Computed values

InGaZnO4 in the amorphous state, Ga atom (bonded to 5 O; 3.60 Å from the defect) at an O vacancy (charge 0; the missing O was bonded to 1 In, 1 Ga and 2 Zn; nearest metals Ga at 1.5 Å, Zn at 1.7 Å, In at 2.3 Å, Zn at 2.6 Å and Zn at 3.3 Å) by r2SCAN (remark: not checked against measurements; a learned potential made the glass; with the core hole its sign may differ) -> initial-state ΔBE(Ga 1s) vs. the Ga mean in the defect-free film -0.19 eV, Ga 1s BE shift (initial state only, same atom, defective minus pristine) 0.07 eV